crystal	symmetry	system	functional	remark	result
scission of CH3C(CH2)NC(CH3)NCCH2* into CH2C(CH2)NC(CH3)NCCH2* and H* on the (100) face of the δ phase of Ni2Si terminated by Ni (axes b < a < c)	-	-	rev-vdW-DF2	not checked against measurements	ΔEr (each adsorbed species calculated separately) 0.27 eV
m-hafnium dioxide	-	complex of interstitial nitrogen and interstitial nitrogen, charge -1, spin 1/2, about Ci symmetry, nucleus: N with 1 N at 1.16 Å and 3 Hf at 2.12 to 2.82 Å, part of the defect and with the most spin, mean of 2 alike	r2SCAN on HSE06 geometries	in a test radical the isotropic part was over 25% off the all-electron value	¹⁴N Fermi contact hyperfine constant 11.0 MHz; b(¹⁴N) in A∥ = a + 2b 19.4 MHz
amorphous phase of In-Ga-Zn-O with 3:2:1 cation stoichiometry	-	Ga atom (bonded to 4 O; to 5 O without the defect; 2.28 Å from the defect) at an O vacancy holding one H (charge +1; as H on metal; the missing O was bonded to 2 In and 2 Ga; nearest metals In at 2.0 Å, Ga at 2.3 Å, In at 2.3 Å, Ga at 2.4 Å and In at 2.9 Å)	HSE06 on r2SCAN geometries	such values missed their lab check; a learned potential made the glass	C_Q(⁷¹Ga) -17.7 MHz
vanadium on B's site in free-standing monolayer h-BN	-	-	dielectric-dependent range-separated hybrid r2SCAN	-	stable charge state at midgap Fermi level 0.00 e; highest stable charge state 1 e; most negative thermodynamically stable charge -1 e
amorphous In-Ga-Zn oxide (In:Ga:Zn = 3:1:1)	-	O atom (bonded to 3 In and 1 Zn; 3.22 Å from the defect) at an O vacancy (charge 0; the missing O was bonded to 3 In; nearest metals In at 1.7 Å, In at 1.8 Å, In at 2.2 Å, In at 3.2 Å and Ga at 3.6 Å)	HSE06 on r2SCAN geometries	such values missed their lab check; a learned potential made the glass	nuclear quadrupole coupling constant C_Q of ¹⁷O 2.26 MHz
the gas-phase dissociative ionization e⁻ + Ru(allyl)2(cod) → Ru(allyl)2 + cod⁺ + 2 e⁻	-	cod: 1,5-cyclooctadiene	PBE0-D3(BJ)//ωB97X-D3(BJ)	not checked against measurements; a ground state's spin is unsure	thermochemical threshold at 0 K 10.69 eV
amorphous In-Ga-Zn oxide (In:Ga:Zn = 5:1:3)	-	In atom (neighbours O at 2.06, 2.09, 2.12, 2.19 and 2.32 Å; nearest metal In at 3.06 Å; 2.27 Å from the defect) at an O vacancy (charge +2; the missing O was bonded to 3 In; nearest metals In at 2.3 Å, In at 2.6 Å, In at 2.6 Å, Zn at 2.9 Å and In at 2.9 Å)	HSE06 ΔSCF on r2SCAN geometries	not checked against measurements; a learned potential made the glass; without the cell's charged background, about 0.2 eV higher per unit of positive charge	In 3d core-level shift (CLS) from the mean In binding energy in the pristine film 0.20 eV
bare (110) face of tungsten	-	reaction [C6H5N]H* + Hf(OiPr)4 → [C6H5N]Hf(OiPr)3* + iPrOH (Hf(OiPr)4 = tetraisopropoxohafnium) at a full inhibitor layer of aniline (bound by aniline → C6H6N* + ½ H2; 2.0 per nm²), simulation cell cross-section 1.48 nm²	rev-vdW-DF2//r2SCAN+rVV10	not checked against measurements	energy of the transition state with respect to the separated reactants -0.91 eV; activation energy from the adsorbed state 0.67 eV; reaction energy before product desorption, relative to the separated reactants -1.05 eV; ΔE_rxn (separated reactants → separated products) -1.04 eV
substitutional Sb at the Mo site 5.0 Å below the Si-terminated (112) surface of tetragonal MoSi2	-	-	rev-vdW-DF2	this method missed its lab check on pure metals	substitution energy of Sb for Mo (Sb referenced to gas-phase SbH3 minus 3/2 H2, Mo to solid Mo) 3.99 eV
ZrO2, polar orthorhombic phase (Pca21)	-	ε_biax = -1%, (001) film, monodomain, axes: 1 long, 3 along P (P = 0 in fluorite)	DFT (PBEsol)	not checked against measurements	piezoelectric constant e33 -1.24 C/m2; piezoelectric constant e31 -1.14 C/m2; piezoelectric constant e32 -1.80 C/m2; piezoelectric constant e15 -0.15 C/m2; piezoelectric constant e24 0.84 C/m2
V_O in a-In-Ga-Zn-O (In:Ga:Zn = 2:1:1)	-	O coordination 2 In + 1 Ga, mean of 4 sites, Fermi level at EC, versus ½O2	HSE06 hybrid DFT	a learned potential made the glass; not checked against measurements	defect formation energy, q = +2 3.45 eV
zirconium mononitride (ZrN)	No. 225	Ru in solid solution, chemical potentials bounded by the elemental phases or spontaneous vacancy formation, competing compounds not considered	r2SCAN meta-GGA	not checked against measurements	Zr-rich equilibrium activation enthalpy of interstitial diffusion, with its most stable site as the zero of energy 5.07 eV; N-rich equilibrium activation enthalpy of interstitial diffusion, with its most stable site as the zero of energy 6.48 eV
methylated amorphous SiO2 (a model of SiOCH), with 2.8 Si-CH3 and 1.4 OH per nm²	-	dicarbonyl(cyclopentadienyl)(ethyl)ruthenium adsorbed, 1.45 nm² cell	r2SCAN+rVV10	one patch of a glass that a learned potential made; the slab may have a lower form	closest approach of the molecule's O to any surface H atom 1.98 Å; adsorbate net charge from Bader analysis 0.00 e
bare α-Al2O3(0001) slab	-	ordered monolayer of the carboxylic acid C19H38O2 (R-COOH → RCOO* + H*, R = octadecyl, H* on a surface anion), coverage 3.41 molecules nm⁻², 2 per surface cell	rev-vdW-DF2	this kind of calculation missed its lab check; such changes were mostly too negative	work function shift relative to the uncoated surface, from the vacuum potential step in the absence of band bending -0.76 eV
hcp Ru (10-12)[1-210] symmetrical tilt grain boundary containing B	-	solute coverage 1.46 atoms/nm²	RPBE	the same calculation in r2SCAN missed its lab check	E_seg at the most stable site (reference: most stable site in bulk Ru, negative = bound) -0.86 eV
amorphous In-Ga-Zn oxide (In:Ga:Zn = 5:1:6)	-	Zn atom (bonded to 4 O; 3.52 Å from the defect) at an O vacancy (charge +2; the missing O was bonded to 1 In, 1 Ga and 2 Zn; nearest metals In at 2.2 Å, Zn at 2.6 Å, Zn at 2.8 Å, Ga at 2.9 Å and Zn at 3.0 Å)	HSE06 on r2SCAN geometries	such values missed their lab check; a learned potential made the glass; the structure isn't a minimum in HSE06	C_Q (e²qQ/h) of ⁶⁷Zn 33.0 MHz